Calculated properties

## CaVO₂ (calcium vanadium oxide) (R3̄m, #166)
r²SCAN results
E_form: -2.72 eV atom⁻¹

## CuCoF₃ (copper cobalt fluoride) (P1̄, #2)
r2SCAN+U results
E_form: -1.94 eV atom⁻¹